Computed values

r²SCAN+D3(BJ) run on C14H4Cl6N4 (P-1) finished: polycrystalline shear modulus in the Voigt-Reuss-Hill approximation = 6.78 GPa, E_Hill = 17.36 GPa, Voigt-Reuss-Hill Poisson ratio ν_VRH = 0.281
DFT-PBEsol run on Eu2Zn7Al (P-4m2) finished: cell parameter a = 4.177 Å, cell parameter along the c axis = 10.62 Å, theoretical density = 7.065 g/cm^3, mean distance to the closest neighbouring atom = 2.633 Å, minimum distance from Al to its nearest neighbors = 2.547 Å, largest Al–ligand distance in the first coordination shell = 2.547 Å
DFT-r2SCAN run on dibarium stannate (Fddd) finished: strong-absorption edge at α = 10 × 10⁴ cm⁻¹ = 4.324 eV, R(589 nm) = 10.07 %, index of refraction n for 589 nm light = 1.930, optical constant k at λ = 589 nm = 0.000, index of refraction n for 193 nm light = 2.114, optical constant k at λ = 193 nm = 0.615
optB86b-vdW run on Y2ZrP3 (P-3m1) (remark: doubtful: it includes the strain energy of another functional's geometry) finished: formation energy from the elements = -1.6 eV per atom
DFT-PBEsol run on YbCuIn5 (P4/mmm) finished: formation energy from the elements = -0.3 eV per atom
DFT (LDA) run on COSe (R3m), +1.5% biaxial strain in the (10-10) plane finished: lowest zone-center optical phonon frequency (negative if imaginary) = 89.05 cm^-1
DFT-PBEsol run on FePt3Pd12 (P4/mmm), at 10 GPa finished: cell parameter a = 3.815 Å, cell parameter along the c axis = 15.27 Å, theoretical density = 14.33 g/cm^3, mean distance to the closest neighbouring atom = 2.676 Å, minimum distance from Pd to its nearest neighbors = 2.640 Å, largest Pd–ligand distance in the first coordination shell = 2.741 Å
DFT-PBEsol run on LiCa2CuO4 (P4/mmm) finished: theoretical density = 3.936 g/cm^3, mean distance to the closest neighbouring atom = 2.009 Å, cell parameter a = 5.364 Å, cell parameter along the c axis = 3.147 Å, average Ca-site bond length (8 nearest neighbors) = 2.465 Å
DFT-HSE06 run on Al4SnGeTe2 (I-4) finished: mean atomic volume = 29 Å^3/atom
DFT-HSE06 run on Li2HgSiS2Se2 (Fmm2) finished: bulk modulus = 40 GPa
SevenNet-0 (machine-learned potential) run on NiAg2Mn2O6 (R3) finished: mean atomic volume = 12 Å^3/atom
DFT-PBEsol run on Co8Pt (I4/mmm), +1% uniaxial strain along [110] finished: average lateral strain = -0.362 %